| crystal | space group | system | method | σ_ideal (tension ∥ c) [GPa] | strain at ultimate tensile strength (UTS) [%] |
|---|---|---|---|---|---|
| Hf8N7 | #164 | along: 0 0 1 | r2SCAN | 51.7 | 20 |